Computed values

According to PBEsol on HSE06 geometries, a pair made of interstitial C and Si-site Mg in 4H-SiC (4H polytype, charge -1, spin 1/2, on the quasi-cubic site of Si, about Cs symmetry, nucleus: Si with 5 C at 1.85 to 1.95 Å, 1.95 Å from the atom with the most spin) has an atomic spin population (Voronoi partitioning) of 0.057 electrons.
According to DD-PBE0 on HSE06 geometries, Zr on Hf's site next to interstitial H in monoclinic HfO2 (P21/c) (charge 0, spin 1/2, about C1 symmetry, nucleus: Hf with 7 O at 2.05 to 2.25 Å, 3.34 Å from the atom with the most spin) (remark: this charge is never the stable one) has an atomic spin population (Voronoi partitioning) of 0.026 electrons.
According to HSE, a pair made of Pt on a lattice site and In on a lattice site in Si (charge 0, spin 1/2, about Cs symmetry, nucleus: Si with 3 Si at 2.32 to 2.34 Å and 1 In at 2.54 Å, 6.22 Å from the atom with the most spin) has an atomic spin population (Voronoi partitioning) of 0.049 electrons, a PAW-sphere s spin population of the atom of 0.003 electrons and a p contribution to the site's PAW-sphere spin magnetisation of 0.021 electrons.
According to r2SCAN on HSE06 geometries, a pair made of the O vacancy and Si-site Al in tetragonal ZrSiO4 (I41/amd) (charge 0, spin 1/2, about Cs symmetry, nucleus: Si with 4 O at 1.63 to 1.65 Å, 5.51 Å from the atom with the most spin) has an atomic spin population (Voronoi partitioning) of 0.004 electrons.
At the DD-PBE0 on HSE06 geometries level, Cu on a lattice site in Ge (at the measured lattice, charge -1, spin 1, about C3v symmetry, nucleus: Ge with 4 Ge at 2.45 to 2.46 Å, 3.96 Å from the atom with the most spin, mean of 6 alike) (remark: the ground state is unsure; probably depends on the cell's size; sensitive to the k-mesh) shows an atomic spin population (Voronoi partitioning) of 0.041 electrons.
At the HSE level, In-site Au in bixbyite In2O3 (charge +1, spin 1/2, on the In site with 6 O at a mean 2.18 Å, about Ci symmetry, nucleus: In with 6 O at 2.13 to 2.23 Å, 3.87 Å from the atom with the most spin, mean of 2 alike) (remark: this charge is never the stable one) shows an atomic spin population (Voronoi partitioning) of 0.001 electrons, a PAW-sphere s spin population of the atom of -0.001 electrons and an integrated d spin density inside the atomic PAW sphere of 0.002 electrons.
According to PBEsol on HSE06 geometries, Y on Al's site next to Zr on Al's site in alpha-Al2O3 (R-3c) (charge 0, spin 1/2, about C3 symmetry, nucleus: Y with 6 O at 2.08 to 2.28 Å, part of the defect, 2.86 Å from the atom with the most spin) has an atomic spin population (Voronoi partitioning) of 0.133 electrons.
At the HSE level, a pair made of a H interstitial and P-site O in GaP (charge +1, spin 1/2, about Cs symmetry, nucleus: Ga with 1 H at 2.19 Å and 3 P at 2.33 to 2.34 Å, with the most spin) (remark: this charge is never the stable one) shows an atomic spin population (Voronoi partitioning) of 0.286 electrons, a PAW-sphere s spin population of the atom of 0.054 electrons, a p contribution to the site's PAW-sphere spin magnetisation of 0.247 electrons and an integrated d spin density inside the atomic PAW sphere of 0.006 electrons.